Mn at the Σ17 (530)[001] STGB in bcc Mo, solute coverage of one atom per 0.87 nm² | GGA-PBEsol (remark: only its sign in r2SCAN was checked against measurements) | solute-induced change in the work of separation per solute atom in the Rice-Wang model, lowest-energy site on either fracture surface (negative = embrittling): -0.12 eV
glassy Ga2O3, Ga atom (neighbours O at 1.82, 1.82, 1.89 and 1.92 Å; nearest metal Ga at 2.87 Å; 3.89 Å from the defect) at an O vacancy (charge +1; the missing O was bonded to 3 Ga; nearest metals Ga at 1.9 Å, Ga at 2.0 Å, Ga at 2.2 Å, Ga at 3.1 Å and Ga at 3.3 Å) | LAK on r2SCAN geometries (remark: a learned potential made the glass; this form is never the stable one in HSE06) | spin-up minus spin-down s-electron count in the atomic PAW sphere: 0.003 electrons | p-orbital spin population in the atom's PAW sphere: 0.003 electrons | local d spin magnetization in the PAW sphere: 0.001 electrons
anatase-phase TiO2 in which germanium replaces 3 of the titanium atoms in 8 formula units, 1 SQS cell, stress = 0 | DFT-LDA (remark: the same calculation in r2SCAN+rVV10 missed its lab check; these methods wrongly put other TiO2 phases below rutile) | energy relative to rutile: 50.1 meV per formula unit
clean Cu(111), ordered monolayer of the thiol C12H26S (R-SH → RS* + ½ H2, R = dodecyl), molecules packed at 4.55 per nm², 1 to a cell | optB88-vdW on rev-vdW-DF2 geometries (remark: this kind of calculation missed its lab check; without the metal adatoms that real thiolates bind; such changes were mostly too negative; noisy by about 0.05 eV) | ΔΦ: -1.00 eV
O_i defect in amorphous In-Ga-Zn oxide, cation ratio In:Ga:Zn = 5:1:6, at a site where it rests at charge 0 as a peroxide ion, with O bonded to Zn at 2.15 Å, In at 2.26 Å, Zn at 2.45 Å, and O bonded to Zn at 2.01 Å, In at 2.23 Å, Ga at 2.32 Å | r2SCAN meta-GGA (remark: a learned potential made the glass; not checked against measurements, and a related check on crystals missed; the RPA puts such levels lower in energy; one site in one model) | transition level ε(2-/0) measured down from the CBM: 0.30 eV
electron-impact fragmentation of ZnCl2(PH3) gas into the cation ZnCl(PH3)⁺ and the atomic anion Cl⁻ | ωB97M-V//ωB97X-D3(BJ) (remark: not checked against measurements) | 0 K thermochemical threshold energy: 7.12 eV
the reaction OH* → H* + O* on Al-terminated RuAl(100) precovered with 20.5 O per nm², 1.07 nm² cell | harmonic transition-state theory on rev-vdW-DF2 (remark: this method missed its lab check on clean surfaces' barriers; the surface itself rearranges; an adsorbed state may be short-lived; the layer has a lower arrangement that the search missed; the barrier may be too high, as the path starts above the reactants' lowest state; the saddle has no imaginary mode on a rigid slab; may include a further rebuilding of the surface) | log10 of the backward rate constant in site⁻¹ s⁻¹ at 300 °C and unit coverages: -5.7
reactant-side complex (gas-phase oxidative addition, Ru(CO)3 + HI → RuHI(CO)3), 2S+1 = 1 | ωB97X-D3(BJ) | entropy minus the summed entropies of the isolated reactants, all at 1 bar and 298 K: -135.8 J/(mol K) | net Hirshfeld charge on the first reactant moiety: -0.23 e
interstitial In in amorphous Al3O3N, charge +2, Fermi level at the gap centre, ⟨lowest-energy site⟩ averaged over the simulation cells | DD-PBE0 on r2SCAN geometries (remark: not checked against measurements; a learned potential made the glass) | dissolution energy with respect to a free In atom: -0.33 eV
a-In–Ga–Zn–O with cation ratio In:Ga:Zn = 1:2:1, Ga atom (bonded to 4 O; 3.94 Å from the defect) at an O vacancy (charge +2; the missing O was bonded to 2 In and 1 Ga; nearest metals Ga at 2.0 Å, In at 2.0 Å, In at 2.9 Å, In at 3.4 Å and Ga at 3.5 Å) | r2SCAN meta-GGA (remark: not checked against measurements; a learned potential made the glass; includes a lasting rearrangement of the glass; without the cell's charged background, about 0.2 eV higher per unit of positive charge; with the core hole its sign may differ) | ΔE_B(Ga 1s, initial state) with respect to the pristine-film Ga average: 0.19 eV | change in the atom's initial-state Ga 1s binding energy on introducing the defect: -0.06 eV
reaction Ru(hfac)2* → Ru(hfac)* + hfac* on Ru(0001), hfac: hexafluoroacetylacetonate | rev-vdW-DF2 | d_TS(Ru-O), breaking bond: 2.52 angstrom | modulus of the imaginary harmonic frequency of the transition structure on a rigid slab: 39 cm^-1 | total net Bader charge of the adsorbed species in the TS geometry: -2.03 e | zero-point energy correction to the forward activation energy: -0.06 eV
hexagonal pentatitanium trisilicide [P63/mcm, hexagonal], (11-20)-oriented single crystal, current in the (11-20) plane at 90° to [0001], completely diffuse boundary scattering at the surfaces | r2SCAN + a Boltzmann size-effect model (remark: not checked against measurements; its bulk resistivity comes from a calculation that missed its lab check) | ρ(295 K) of a square wire, w = h = 5 nm: 111 micro-ohm cm | ρ(295 K) of a square wire, w = h = 10 nm: 84.4 micro-ohm cm | ρ(295 K) of a square wire, w = h = 20 nm: 71.9 micro-ohm cm